an O vacancy with added H near the interface of amorphous SiO2 on amorphous InGaZnO4, 2.2 Å into the amorphous InGaZnO4 from interface 2 by HISS (remark: one site in one model; shallow levels aren't counted; the passivant doesn't stay bonded at the defect; includes a wider rearrangement of the stack) -> thermodynamically stable charge state for all Fermi levels in the gap of amorphous InGaZnO4 3 e
V_O with H and F added, near the amorphous Al2O3/amorphous InGaZnO4 interface, within non-crystalline InGaZnO4, 2.4 Å from interface no. 1 by HSE06 (remark: one site in one model; shallow levels aren't counted) -> thermodynamically stable charge state for all Fermi levels in the gap of amorphous InGaZnO4 2 e